Computed values

crystal  symmetry  functional  average energy of the polar longitudinal-optic modes [meV]
rhombohedral neodymium copper oxide NdCuO<sub>2</sub>  R-3m  r²SCAN  46
hexagonal cesium potassium aluminum antimonide Cs<sub>6</sub>K<sub>3</sub>AlSb<sub>4</sub>  P6<sub>3</sub>/mmc  r²SCAN+rVV10 and r²SCAN  13
ZnInAlTe4  I-4  r²SCAN+rVV10 and r²SCAN  24
Ba2ZnS3  Pnma  r²SCAN+rVV10 and r²SCAN  33